First-principles data

| Compound | Space group | Method | Mean atomic volume [Å3/atom] |
|---|---|---|---|
| Li2AgThCl8 | P-1 | r²SCAN+rVV10 | 24.3 |
| Al1 Hf4 In1 N2 | P6̄m2 | r²SCAN | 16.2 |